Calculated properties

Crystal  Space group  Case  Method  Remark  Surface energy γ [J m⁻²]
orthorhombic Ba-Rh-In compound BaRh2In5  Immm, no. 71  (010) facet, 7.8 Å film  DFT-r2SCAN  -  0.9
cubic Sr-Au-Bi compound SrAuBi  F-43m, no. 216  (110) facet, 7.5 Å film  DFT-PBEsol  -  0.6
hexagonal YPd2Sb (yttrium palladium antimonide)  P63/mmc, no. 194  (11-20) facet, 11.3 Å film  DFT-PBEsol  -  1.3
rhombohedral Sr2AuN (strontium gold nitride)  R3m, no. 160  (11-20) facet, 5.7 Å film  DFT-r2SCAN  -  0.8
orthorhombic Mo-Ir compound MoIr2  Cmcm, no. 63  (010) facet, 14.3 Å film  DFT (LDA)  doubtful: it includes the strain energy of another functional's geometry  4.0
PdSn4  P4/nbm  (101) surface, 8.5 Å film  PET-OMAD-S (machine-learned potential)  -  0.6
hexagonal LaAuSi (lanthanum gold silicide)  P-6m2, no. 187  (11-20) facet, 10.8 Å film  DFT-HSE06  doubtful: it includes the strain energy of another functional's geometry  1.3
Ni3Cu2Al  P-3m1  (0001) surface, 18.5 Å film  PET-OMat-S (machine-learned potential)  -  1.9
orthorhombic Zn3SSeTe  Imm2, no. 44  (100) facet, 10.1 Å film  DFT-PBEsol  -  0.4
rhombohedral AlBN2  R3m, no. 160  (11-20) facet, 5.7 Å film  DFT-HSE06  -  0.8
rhombohedral Pd-Ga-Al compound Pd6Ga8Al  R-3, no. 148  (0001) facet, 10.3 Å film  BLYP  doubtful: it includes the strain energy of another functional's geometry  0.7
B2 HfRu  Pm-3m, no. 221  (110) facet, 9.1 Å film  DFT-r2SCAN  -  2.6
monoclinic Co-Ni compound Co3Ni8  C2/m, no. 12  (100) facet, 11.3 Å film  DFT-PBEsol  -  2.8
trigonal InAlPSb  P3m1, no. 156  (11-20) facet, 8.5 Å film  LAK  doubtful: it includes the strain energy of another functional's geometry  0.6
orthorhombic ZrSb (zirconium antimonide)  Cmcm, no. 63  (010) facet, 5.2 Å film  DFT (LDA)  doubtful: it includes the strain energy of another functional's geometry  1.1
orthorhombic Hf2CuSi4 (hafnium copper silicide)  Cmcm, no. 63  (001) facet, 5.5 Å film  DFT (LDA)  doubtful: it includes the strain energy of another functional's geometry  2.3
W4Pt5Cu  P4/mmm  (101) surface, 10.8 Å film  MACE-MPA-0 (machine-learned potential)  -  2.3
half-Heusler ErPtSb  -  (110) facet, 4.6 Å film  CHGNet 0.3.0 (machine-learned potential)  -  0.5
La3PdGe3  Imm2  (010) surface, 10.8 Å film  DFT-r2SCAN  -  1.3
tetragonal AuSn5Sb4 (gold tin antimonide)  I4/mmm, no. 139  (100) facet, 6.4 Å film  DFT-PBEsol  -  0.6
tetragonal LaAgO (lanthanum silver oxide)  P4/nmm, no. 129  (100) facet, 6.0 Å film  DFT-r2SCAN  -  0.8
anatase HfO2  I41/amd  (110) surface, 5.6 Å film  DFT-r2SCAN  -  1.8
trigonal Nb2CuCS2  P3m1, no. 156  (11-20) facet, 5.0 Å film  DFT-PBEsol  -  1.4
orthorhombic Y3RhPd2InSn2  Amm2, no. 38  (110) facet, 7.1 Å film  DFT-HSE06  doubtful: it includes the strain energy of another functional's geometry  1.4
α-polonium  -  (311) facet, 8.0 Å film  DFT-r2SCAN  -  0.2
monoclinic Yb2OS2  P21/c, no. 14  (010) facet, 10.0 Å film  DFT-HSE06  doubtful: it includes the strain energy of another functional's geometry  1.2
orthorhombic SrCaHgP2 (strontium calcium mercury phosphide)  Cmc21, no. 36  (110) facet, 12.3 Å film  vdW-DF3-opt1  doubtful: it includes the strain energy of another functional's geometry  1.1
orthorhombic sodium nickel oxide (NaNiO2)  Pmmn, no. 59  (010) facet, 6.8 Å film  DFT-PBEsol  doubtful  0.3
delta-Pd2Al3  P-3m1  (10-10) surface, 18.2 Å film  PET-OMat-S (machine-learned potential)  -  1.7
FeAsTe  P21/c  (001) surface, 11.2 Å film  WC  doubtful: it includes the strain energy of another functional's geometry  1.2
monoclinic TiSnS4 (titanium tin sulfide)  P21/c, no. 14  (001) facet, 12.2 Å film  OFR2  doubtful: it includes the strain energy of another functional's geometry  -0.1
tetragonal Zn2SnSiAs4  I-42m, no. 121  (100) facet, 5.7 Å film  DFT-HSE06  -  0.7